DFT results

MgGaAlSe₂TeS in P1, P1 order with 67% unlike pairs | DFT (PBEsol) | energy difference ΔE with respect to the P1 arrangement having 100% dissimilar-atom pairs: 1.234 meV per atom
ZnInGaSe3Te in P1, P1 order with 50% unlike pairs | r2SCAN meta-GGA | energy difference ΔE with respect to the P1 arrangement having 100% dissimilar-atom pairs: 11.90 meV per atom